First-principles data

- Mg2Cd2Zn2SO5 (#5): r2SCAN lowest zone-center optical phonon frequency (negative if imaginary) 78.94 cm^-1
- L12 VNi3: PBEsol (remark: without LO-TO splitting) maximum zone-center phonon frequency (no LO-TO splitting) 278 cm^-1